First-principles data

[hybrid DFT (HSE06)] Li7Cu (C2/m) (remark: doubtful: it includes the strain energy of another functional's geometry): energy per atom referenced to the Cmmm structure = -4.34 meV/atom
[RPA@r2SCAN] Ir2Ti (Fd-3m, cubic): energy per atom referenced to the Cmmm structure = 435.2 meV/atom
[DFT (LDA)] ZnNi5 (P6/mmm) (remark: doubtful: it includes the strain energy of another functional's geometry): energy per atom referenced to the Cmmm structure = 265.8 meV/atom
[optB88-vdW] NbSi (F-43m, cubic) (remark: doubtful: it includes the strain energy of another functional's geometry): energy per atom referenced to the Cmmm structure = 1086 meV/atom
[DFT (LDA)] CuAu-type GaInAs2 (remark: doubtful: it includes the strain energy of another functional's geometry): energy per atom referenced to the Cmmm structure = -410.7 meV/atom
[MEAM (force field)] YMg5 (C2/m, monoclinic) (remark: doubtful: it relaxed to a cell whose proportions differ from the given one's by over 8%): energy per atom referenced to the Cmmm structure = 11.60 meV/atom
[MACE-MPA-0 (machine-learned potential)] UGa (Cmmm), started as Cmcm: energy per atom referenced to the Cmmm structure = 0.00 meV/atom
[DFT (LDA)] La4PTe3 (R-3m, rhombohedral) (remark: doubtful: it includes the strain energy of another functional's geometry): energy per atom referenced to the Cmmm structure = -0.50 meV/atom
[rev-vdW-DF2+SOC] Co5Cr (P4/mmm, tetragonal) (remark: doubtful: it includes the strain energy of another functional's geometry): energy per atom referenced to the Cmmm structure = 12.66 meV/atom
[SCAN] LaPd4Zn (F-43m) (remark: doubtful: it includes the strain energy of another functional's geometry): energy per atom referenced to the Cmmm structure = 131.5 meV/atom
[optB86b-vdW+U] hexagonal U3O8, P-62m before relaxation (remark: doubtful: it includes the strain energy of another functional's geometry): energy per atom referenced to the Cmmm structure = 66.14 meV/atom